DFT results

With GGA-PBEsol, we obtain for the calcium bismuth titanium oxide CaBi2TiO6 (P-6m2) a calculated smallest direct gap of 0.244 eV.